Crystal; System; Method; Remark; Mo 3d5/2 binding energy (referenced to the Fermi level, calibrated to one measured line) [eV]; Binding energy offset of the molybdenum 3d5/2 photoemission peak from the substrate's own peak [eV]
pristine molybdenum (110) substrate; "surface Mo atom (bonded to H and 10 Mo; 0.1 Å above the adsorbate-free surface's top heavy atom) beside intact adsorbed acetylacetone (enol), 0.89 nm⁻² coverage"; RPBE ΔSCF on r2SCAN+rVV10 geometries; its lab check passed, but had no case like this; 227.76; -0.14